{"compound": "yttrium copper silicide YCuSi", "space_group": "P6̄m2, #187", "system": "(112̄0) slab, 4.1 Å film", "method": "PET-OMat-S (machine-learned potential)", "surface energy [J/m2]": 1.45}
{"compound": "titanium tin nitride Ti₃Sn₂N₅", "space_group": "C2/m, #12", "system": "(100) slab, 10.0 Å film", "method": "GGA-PBEsol", "surface energy [J/m2]": -0.40}
{"compound": "ordered W₀.₇₅Mo₀.₂₅", "space_group": "P4/nmm, #129", "system": "(100) slab, 9.4 Å film", "method": "r2SCAN+SOC", "remark": "doubtful: it includes the strain energy of another functional's geometry", "surface energy [J/m2]": 4.15}
{"compound": "strontium gold nitride Sr₂AuN", "space_group": "R3m, #160", "system": "(112̄0) slab, 5.7 Å film", "method": "r2SCAN meta-GGA", "surface energy [J/m2]": 0.80}
{"compound": "Ta₂NbAsP₂", "space_group": "Amm2, #38", "system": "(010) slab, 5.0 Å film", "method": "GGA-PBEsol", "surface energy [J/m2]": 2.63}
{"compound": "Mg2Pt", "space_group": "I4/mcm", "system": "(101) surface, 18.9 Å film", "method": "rMS-RPBEl", "remark": "doubtful: it includes the strain energy of another functional's geometry", "surface energy [J/m2]": 1.20}
{"compound": "zirconium titanium carbide Zr₂TiC₂", "space_group": "C2/m, #12", "system": "(010) slab, 4.7 Å film", "method": "HSE12s", "remark": "doubtful: it includes the strain energy of another functional's geometry", "surface energy [J/m2]": 1.82}
{"compound": "lutetium bismuth oxide Lu₂BiO₂", "space_group": "I4/mmm, #139", "system": "(101) slab, 3.6 Å film", "method": "GGA-PBEsol", "surface energy [J/m2]": 0.93}